Calculated properties

| Formula | Symmetry | System | Theory | Remark | Result |
|---|---|---|---|---|---|
| BeTe (beryllium telluride) | F-43m | tensile axis ∥ [110], all other σij = 0 | DFT (PBEsol) | - | tensile Cauchy stress σ at a strain of 15% 10.0 GPa; tensile Cauchy stress σ at a strain of 17.5% 10.8 GPa; tensile Cauchy stress σ at a strain of 20% 11.4 GPa; tensile Cauchy stress σ at a strain of 22.5% 11.8 GPa; tensile Cauchy stress σ at a strain of 25% 12.0 GPa; tensile Cauchy stress σ at a strain of 27.5% 12.1 GPa |
| Cu (copper) | Fm-3m | ordered alloy with Zn on 1 of 16 Cu sites, neutral Cu15Zn cell with Im-3m symmetry, [110] tension, lateral contraction and shears free to relax | DFT (r2SCAN) | - | tensile Cauchy stress σ at a strain of 8.8% 4.98 GPa; tensile Cauchy stress σ at a strain of 10% 4.39 GPa |
| Co (cobalt) | P63/mmc | uniaxial deformation normal to the (11-20) planes, Poisson effect suppressed | RPBE | past the first instability in PBEsol | tensile Cauchy stress σ at a strain of 19.5% 22.1 GPa; tensile Cauchy stress σ at a strain of 21% 22.7 GPa; tensile Cauchy stress σ at a strain of 24% 23.7 GPa; tensile Cauchy stress σ at a strain of 25.5% 24.0 GPa; tensile Cauchy stress σ at a strain of 27% 24.5 GPa; tensile Cauchy stress σ at a strain of 28.5% 24.9 GPa |
| Mo (molybdenum) | Im-3m | ordered alloy with As on 1 of 16 Mo sites, Mo15As (Pm-3m), neutral cell, [100] uniaxial tension with lateral and shear stresses relaxed | DFT (PBEsol) | - | tensile Cauchy stress σ at a strain of 1% 3.14 GPa; tensile Cauchy stress σ at a strain of 2.5% 7.41 GPa; tensile Cauchy stress σ at a strain of 5% 13.5 GPa; tensile Cauchy stress σ at a strain of 7.5% 18.4 GPa; tensile Cauchy stress σ at a strain of 10% 22.1 GPa; tensile Cauchy stress σ at a strain of 12.5% 23.8 GPa |